First-principles data

r2SCAN predicts that GaGd3O (#221) has a Ga 4p electron count per atom (filled states) of 2.4, an occupied Ga 4p band center relative to the Fermi level of -1.85 eV, an O 2p electron count per atom (filled states) of 4.8 and an occupied O 2p band center relative to the Fermi level of -6.46 eV. r2SCAN gives Al2Ga4Zn (#11) an Al 3p electron count per atom (filled states) of 2.0 and an occupied Al 3p band center relative to the Fermi level of -4.29 eV.